DFT results

compound & space group & system & theory & result \\
\hline
ZrAl2SrO6 & Imm2 & (001) plane strained biaxially by -0.8% & MACE-MPA-0 (machine-learned potential) & E_strained − E_unstrained 1.364 meV atom⁻¹; mean biaxial stress (tension positive) -2.602 GPa \\
BiAlPd6 & P4/mmm & -1% [001] uniaxial strain & DFT (PBEsol) & E_strained − E_unstrained 0.554 meV atom⁻¹; tension-positive uniaxial stress -1.167 GPa \\